bixbyite indium sesquioxide [Ia-3, #206], Zn–Al defect pair (Zn(In)–Al(In)), charge 0, spin 1/2, on the In site with 6 O at a mean 2.18 Å and the In site with 6 O at a mean 2.19 Å, about C1 symmetry, nucleus: In with 6 O at 2.13 to 2.27 Å, 4.89 Å from the atom with the most spin by DD-PBE0 on HSE06 geometries (remark: a lower, rearranged state exists; the isotropic part lacks core polarization) -> ¹¹⁵In isotropic hyperfine constant -23.1 MHz, b(¹¹⁵In) (A∥ = a + 2b) 0.94 MHz